First-principles data

reaction HCOOH* → CHOH* + O* on Ru(10$\bar{1}$5) precovered with 0.6 p-cymene per nm², 1.69 nm² cell, cymene: p-cymene; r2SCAN+rVV10//rev-vdW-DF2 (remark: the same calculation in rev-vdW-DF2 missed its lab check on clean surfaces' barriers; the barrier may be far too high, as the path may not begin at the reactant's lowest pose; the search may have missed a lower arrangement of the layer; the clean surface was searched harder than the layer; the clean surface's value is doubtful; the clean surface's cell may differ in width); transition-state destabilization relative to the clean surface, both energies referenced to the gas (positive = less stable) 0.09 eV
reaction Ir(Me-amd)(CO)2* → Ir(CH3NC(CH3)NCH2)(CO)2* + H* on Ir(111) precovered with 1.9 Me-amd per nm², 1.61 nm² cell, Me-amd: N,N'-dimethylacetamidinate; RPBE//rev-vdW-DF2; transition-state energy referenced to the vapour-phase reactant 0.98 eV; transition-state destabilization relative to the clean surface, both energies referenced to the gas (positive = less stable) 1.16 eV
V_O near the SiO$_2$/Si(001) interface, 0.0 Å into the Si from interface 1, total charge 0, reaction: among the atoms of Si-Si + HCl, a step that breaks Si-Si and Cl-H and forms Si-H, Si-H and Si-Cl; RPBE (remark: one path at one site in one model; a more direct path may be much lower; not checked against measurements); TS energy referenced to the separated reactants, neutral site and gas-phase HCl 2.69 eV
normal Ga–O bond near the interface of SiO$_2$ with the polar faces of GaN, 0.0 Å into the GaN from interface 1, the Ga face, (0001), of GaN against SiO2, total charge 0, reaction: among the atoms of Ga-O + HF, a step that breaks Ga-O, Ga-F and O-H and forms Ga-F, Ga-O and O-H; RPBE (remark: one path at one site in one model; a more direct path may be much lower; may include a change elsewhere in the stack; not checked against measurements); TS energy referenced to the separated reactants, neutral site and gas-phase HF -0.10 eV
α-cristobalite SiO$_2$(101) surface with 4.9 single silanol groups per nm², band of the Si-O stretch of OH bonded to Si (mixed with the bend of OH bonded to Si; motion of the slab's own bonds; the lower in wavenumber of 2 such; one mode per cell) at the reacting site after the step Hf-O-H* + SiMe3(NMe2) → Hf-O-SiMe3* + HNMe2 (earlier: HfCl4 binds at O-H and loses Cl as HCl, then H2O replaces the grafted group's Cl with OH, releasing HCl (three times)), 1.6 nm² cell; r2SCAN+rVV10 (remark: not checked against measurements; the product may have lower forms); absolute IR intensity A per cell (E-field perpendicular to the surface) 7.7 km/mol
organosilicate glass (SiCOH) with one methyl group to each Si (modelled as Si22C22O33H66), one NO molecule, at one cell's bottleneck, centred 1.91 Å from the nearest atom of the undisturbed glass, closest contact O to H 2.50 Å; transition-state theory on r2SCAN+rVV10 (remark: not checked against measurements; the glass is a bond-switching model; the search can miss sites where the gas takes an electron or reacts; the top is approximate, as no saddle converged; uncertain by an order of magnitude or more; a real film may be far more permeable); base-10 logarithm of the gas permeability of that cell in mol/(m·s·Pa) at 25 °C in the dilute limit -15.1; base-10 logarithm of the gas permeability of that cell in mol/(m·s·Pa) at 200 °C in the dilute limit -14.9; base-10 logarithm of the gas permeability of that cell in mol/(m·s·Pa) at 400 °C in the dilute limit -14.7
gas-phase abstraction Rh(EtCp)(chd) + CH3 → Rh(cyclo[CH2CHCHCHCHCH])(EtCp) + CH4, chd: 1,3-cyclohexadiene; PBE0-D3(BJ)//ωB97X-D3(BJ) (remark: the same calculation in ωB97M-V missed its lab check on transition metals' reaction enthalpies); 298 K reaction enthalpy -92.1 kJ mol⁻¹
orthorhombic Hf$_{0.5}$Zr$_{0.5}$O$_2$(100)/amorphous SiO$_2$ stack, O atom (bonded to 2 Si at 1.65 to 1.68 Å and 1 La at 2.48 Å; bonded to the added La; 0.6 Å into the amorphous SiO2 from the interface) at an O vacancy with 2 La in place of Hf and Zr beside it (charge 0; 0.8 Å into the orthorhombic Hf0.5Zr0.5O2 from the interface) in a stack; PBEsol ΔSCF on HSE06 geometries (remark: atoms' shifts narrowly missed their lab check; one small model of the interface; the alloy is an ordered stand-in; includes a wider rearrangement of the stack; atoms move off their sites); change in the same atom's O 1s binding energy on introducing the defect -0.07 eV; initial-state contribution to the O 1s core-level shift relative to the same atom without the defect -0.27 eV; final-state term of ΔE$_B$(O 1s) relative to the same atom in the defect-free model 0.20 eV
HfZrO4 (Pc), C on O's site next to Y on Hf's site, polar orthorhombic phase, Hf and Zr in alternate (001) planes, charge +1, on the O site with 2 Zr at 2.04 to 2.16 Å and 1 Hf at 2.13 Å, atom: Y with 7 O at 2.15 to 3.00 Å, part of the defect; PBEsol ΔSCF on r2SCAN geometries (remark: such values missed their lab check, which had only other elements); Y 3d binding energy minus that of yttrium substituting for hafnium in charge state -1 0.54 eV
Mo (bcc) sigma-5 (310)[001] symmetric tilt boundary containing Li, substituting for Mo 2.1 Å from the boundary plane, one solute atom per 0.78 nm²; DFT-r2SCAN (remark: this method missed its lab check); ΔE$_{seg}$ (bulk Mo substitutional reference, negative = exothermic segregation) -0.14 eV
wurtzite AlN(0001) slab between two TaC(110) contacts held at equal potential, 8 cation planes thick, rock-salt TaC strained to fit the film, abrupt single-domain model; r2SCAN+rVV10 (remark: not checked against measurements; an electrode reconstructed); out-of-plane polarisation at the film centre normalised to the bulk value 100 %
GaAlAs$_2$:Se (P-4m2, [Se] = 3.4×10²⁰ cm⁻³, 1.56% of As sites), ordered alloy, periodic array of neutral dopants, at the undoped r2SCAN lattice, no spin-orbit coupling; TASK on r2SCAN geometries (remark: not checked against measurements; the sampled k-points may miss some valleys); Fermi level position above the CBM 0.360 eV
potassium- and Ta-codoped perovskite CaTiO$_3$ (2 K for Ca, 2 Ta for Ti, 8 f.u.), one quasi-random cell, stress-free, space group Cc, pseudocubic axes a ≤ b ≤ c; r2SCAN+rVV10 (remark: not checked against measurements; the perovskite cell's tilts and polarity may come from its cation order); maximum angular distortion of the unit cell from 90° 0.1 deg
(0001) surface of β-Si$_3$N$_4$ covered with NH$_2$ (6.0 nm⁻²) and NH (6.0 nm⁻²), reaction N-H* + N-Ti(OiPr)3* → (N)2Ti(OiPr)2* + iPrOH (later ligand exchange; following N-H* + Ti(OiPr)4 → N-Ti(OiPr)3* + iPrOH; the grafted Ti is bonded to one NH of the surface), 1.50 nm² cell; r2SCAN+rVV10 (remark: not checked against measurements; may be largely strain); reaction energy ΔE with the products at infinite separation 1.53 eV; ΔE$_{rxn}$ to the adsorbed products, prior to product desorption 0.87 eV; desorption energy of the gas-phase product 0.66 eV
Nb4N3 (I4/mmm), Li migration by the vacancy mechanism, on Nb's site, paired with a vacancy of Nb; DFT-r2SCAN; QTAIM charge of Li in the ground-state configuration 0.88 e; μ(Li) in the lowest-energy state 0 μ_B; defect relaxation volume in the ground state -5.8 Å³; nearest lithium-nitrogen separation in the lowest-energy state 2.18 Å
vapor-phase ligand metathesis of Ti(C$_2$H$_5$)Cl$_3$ with Zn(C$_2$H$_5$)$_2$ giving Ti(C$_2$H$_5$)$_2$Cl$_2$ and Zn(C$_2$H$_5$)Cl; ωB97M-V//ωB97X-D3(BJ) (remark: not checked against measurements); 298 K reaction enthalpy 4.5 kJ mol⁻¹; reaction Gibbs energy Δ$_r$G at 100 °C and 1 bar 6.7 kJ mol⁻¹; reaction Gibbs energy Δ$_r$G at 200 °C and 1 bar 7.4 kJ mol⁻¹; reaction Gibbs energy Δ$_r$G at 300 °C and 1 bar 8.2 kJ mol⁻¹; reaction Gibbs energy Δ$_r$G at 400 °C and 1 bar 8.9 kJ mol⁻¹